Calculated properties

| Formula | Symmetry | Case | Method | Remark | Result |
|---|---|---|---|---|---|
| monoclinic As$_{2}$Se$_{3}$ | - | As-site Ga, 4e site, 3 × Se at avg. 2.42 Å, all Δμ = 0 vs. the pure elements | rev-vdW-DF2 with HSE06 band edges | not checked against measurements | defect formation energy with E$_{F}$ halfway between the VBM and CBM -0.48 eV; lowest-formation-energy charge state at midgap 0.00 e |
| Al7BN8 | Cm | Mo on Al's site, an ordered alloy, on the 4b site with 4 N neighbours at a mean 1.90 Å, with the pure elements as reservoirs | rev-vdW-DF2 with HSE06 band edges | not checked against measurements | defect formation energy with E$_{F}$ halfway between the VBM and CBM 4.52 eV; lowest-formation-energy charge state at midgap 1 e |
| cubic Sc$_{2}$O$_{3}$ | #206 | Sc-site W, 8a site, 6-fold coordinated by O, average neighbour distance 2.12 Å, with elemental reservoirs | rev-vdW-DF2 with HSE06 band edges | not checked against measurements | defect formation energy with E$_{F}$ halfway between the VBM and CBM 4.97 eV; lowest-formation-energy charge state at midgap 2 e |
| argutite (GeO$_{2}$) | - | P interstitial, using elemental reference phases for the atomic chemical potentials | HSE | a lower state may be missing; an unsure finite-size correction; not checked against measurements | defect formation energy with E$_{F}$ halfway between the VBM and CBM 1.48 eV; lowest-formation-energy charge state at midgap 5 e; E$_{f}$(q = +5, E$_{F}$ = E$_{VBM}$) -8.04 eV |
| ordered Ge$_{0.25}$Si$_{0.75}$ | #115 | Ge-site Mn, ordered alloy, chemical potentials referenced to the elemental phases | r²SCAN with HSE06 band edges | not checked against measurements | defect formation energy with E$_{F}$ halfway between the VBM and CBM 1.86 eV; lowest-formation-energy charge state at midgap 0.00 e |
| wurtzite GaN | - | Ga-site Ru, using elemental reference phases for the atomic chemical potentials | HSE | a lower state may be missing; a hybrid suits this metal reservoir poorly; not checked against measurements | defect formation energy with E$_{F}$ halfway between the VBM and CBM 3.56 eV; lowest-formation-energy charge state at midgap 1 e; E$_{f}$(q = +2, E$_{F}$ = E$_{VBM}$) 1.46 eV; E$_{f}$(q = +1, E$_{F}$ = E$_{VBM}$) 1.95 eV; E$_{f}$(q = 0, E$_{F}$ = E$_{VBM}$) 4.42 eV; E$_{f}$(q = -1, E$_{F}$ = E$_{VBM}$) 7.33 eV |
| 2H-WSe$_{2}$ | - | W-site In, using elemental reference phases for the atomic chemical potentials | HSE | a hybrid suits this metal reservoir poorly; not checked against measurements | defect formation energy with E$_{F}$ halfway between the VBM and CBM 4.10 eV; lowest-formation-energy charge state at midgap -1 e; E$_{f}$(q = 0, E$_{F}$ = E$_{VBM}$) 4.24 eV; E$_{f}$(q = -1, E$_{F}$ = E$_{VBM}$) 4.85 eV; E$_{f}$(q = -2, E$_{F}$ = E$_{VBM}$) 6.01 eV |
| ZnTe | F-43m | O on Te's site, with the pure elements as reservoirs | HSE | not checked against measurements | defect formation energy with E$_{F}$ halfway between the VBM and CBM -0.39 eV; lowest-formation-energy charge state at midgap 0.00 e; E$_{f}$(q = 0, E$_{F}$ = E$_{VBM}$) -0.39 eV; E$_{f}$(q = -2, E$_{F}$ = E$_{VBM}$) 3.42 eV |
| ordered Ga$_{0.125}$Al$_{0.875}$N | #8 | Ti interstitial, ordered alloy, chemical potentials referenced to the elemental phases | HSE | a lower state may be missing; a hybrid suits this metal reservoir poorly; not checked against measurements | defect formation energy with E$_{F}$ halfway between the VBM and CBM 4.96 eV; lowest-formation-energy charge state at midgap 2 e; E$_{f}$(q = +4, E$_{F}$ = E$_{VBM}$) -3.19 eV; E$_{f}$(q = +3, E$_{F}$ = E$_{VBM}$) -2.32 eV; E$_{f}$(q = +2, E$_{F}$ = E$_{VBM}$) -0.27 eV; E$_{f}$(q = +1, E$_{F}$ = E$_{VBM}$) 3.49 eV |
| wurtzite AlN | #186 | Na interstitial, using elemental reference phases for the atomic chemical potentials | HSE | a lower state may be missing; not checked against measurements | defect formation energy with E$_{F}$ halfway between the VBM and CBM 4.80 eV; lowest-formation-energy charge state at midgap 1 e; E$_{f}$(q = +1, E$_{F}$ = E$_{VBM}$) 2.00 eV |
| C | #227 | substitutional Ti impurity, using elemental reference phases for the atomic chemical potentials | rev-vdW-DF2 with HSE06 band edges | not converged with the cell's size; not checked against measurements | defect formation energy with E$_{F}$ halfway between the VBM and CBM 8.97 eV; lowest-formation-energy charge state at midgap 0.00 e |
| 4H-SiC | - | Mn interstitial, using elemental reference phases for the atomic chemical potentials | HSE | a lower state may be missing; a hybrid suits this metal reservoir poorly; not checked against measurements | defect formation energy with E$_{F}$ halfway between the VBM and CBM 5.02 eV; lowest-formation-energy charge state at midgap 1 e; E$_{f}$(q = +2, E$_{F}$ = E$_{VBM}$) 2.49 eV; E$_{f}$(q = +1, E$_{F}$ = E$_{VBM}$) 3.45 eV; E$_{f}$(q = 0, E$_{F}$ = E$_{VBM}$) 6.01 eV; E$_{f}$(q = -1, E$_{F}$ = E$_{VBM}$) 8.75 eV |
| Te-I | - | substitutional Cl impurity, using elemental reference phases for the atomic chemical potentials | r²SCAN+rVV10 with HSE06 band edges | an unsure finite-size correction; not checked against measurements | defect formation energy with E$_{F}$ halfway between the VBM and CBM -0.32 eV; lowest-formation-energy charge state at midgap 1 e |
| anatase (TiO$_{2}$) | - | Ti-site Sn, using elemental reference phases for the atomic chemical potentials | r²SCAN with HSE06 band edges | not checked against measurements | defect formation energy with E$_{F}$ halfway between the VBM and CBM 4.96 eV; lowest-formation-energy charge state at midgap 0.00 e |
| ordered In$_{0.125}$Al$_{0.875}$N | #8 | Mg interstitial, ordered alloy, chemical potentials referenced to the elemental phases | HSE | a lower state may be missing; not checked against measurements | defect formation energy with E$_{F}$ halfway between the VBM and CBM 2.59 eV; lowest-formation-energy charge state at midgap 2 e; E$_{f}$(q = +2, E$_{F}$ = E$_{VBM}$) -1.96 eV |
| rhombohedral YOF | #166 | O-site S, under the most favourable growth conditions for the dopant, Δμ_S = -4.06 eV and Δμ_O = -6.29 eV relative to the elemental phases | r²SCAN with HSE06 band edges | not checked against measurements | defect formation energy with E$_{F}$ halfway between the VBM and CBM 2.48 eV |
| ZrO$_{2}$ | #29 | Zr-site Ta, using elemental reference phases for the atomic chemical potentials | rev-vdW-DF2 with HSE06 band edges | not checked against measurements | defect formation energy with E$_{F}$ halfway between the VBM and CBM 1.44 eV; lowest-formation-energy charge state at midgap 1 e |
| ceria (CeO$_{2}$) | - | Ta interstitial, using elemental reference phases for the atomic chemical potentials | r²SCAN with HSE06 band edges | a lower state may be missing; an unsure finite-size correction; not checked against measurements | defect formation energy with E$_{F}$ halfway between the VBM and CBM -2.77 eV; lowest-formation-energy charge state at midgap 5 e |
| diamond-cubic Ge | Fd-3m | K on Ge's site, with the pure elements as reservoirs | rev-vdW-DF2 with HSE06 band edges | an unsure finite-size correction; not converged with the cell's size; not checked against measurements | defect formation energy with E$_{F}$ halfway between the VBM and CBM 2.62 eV; lowest-formation-energy charge state at midgap -1 e |
| HfO$_{2}$ | #29 | O-site Si, Wyckoff site 4a, neighbours Hf: 3, O: 1, mean distance 2.21 Å, each chemical potential equal to the energy per atom of the pure element | HSE | an unsure finite-size correction; not checked against measurements | defect formation energy with E$_{F}$ halfway between the VBM and CBM 7.01 eV; lowest-formation-energy charge state at midgap 6 e; E$_{f}$(q = +6, E$_{F}$ = E$_{VBM}$) -11.21 eV |
| α-Si$_{3}$N$_{4}$ | - | Si-site P, 6c site, 4 nitrogen neighbours, average distance 1.73 Å, chemical potentials fixed at the pure-element values | HSE | not checked against measurements | defect formation energy with E$_{F}$ halfway between the VBM and CBM 2.95 eV; lowest-formation-energy charge state at midgap 1 e; E$_{f}$(q = +1, E$_{F}$ = E$_{VBM}$) -0.12 eV; E$_{f}$(q = -1, E$_{F}$ = E$_{VBM}$) 8.39 eV |
| zinc-blende AlP | #216 | P-site N, using elemental reference phases for the atomic chemical potentials | HSE | not checked against measurements | defect formation energy with E$_{F}$ halfway between the VBM and CBM 0.28 eV; lowest-formation-energy charge state at midgap 0.00 e; E$_{f}$(q = 0, E$_{F}$ = E$_{VBM}$) 0.28 eV |
| zinc-blende InSb | #216 | Sb-site Cl, using elemental reference phases for the atomic chemical potentials | r²SCAN+rVV10 with HSE06 band edges | an unsure finite-size correction; not checked against measurements | defect formation energy with E$_{F}$ halfway between the VBM and CBM -0.54 eV; lowest-formation-energy charge state at midgap 2 e |
| Ta$_{3}$N$_{5}$ | #63 | N-site H, Wyckoff position 8f, coordinated by 3 Ta at 2.01 Å on average, all Δμ = 0 | r²SCAN with HSE06 band edges | not checked against measurements | defect formation energy with E$_{F}$ halfway between the VBM and CBM 0.55 eV; lowest-formation-energy charge state at midgap 2 e |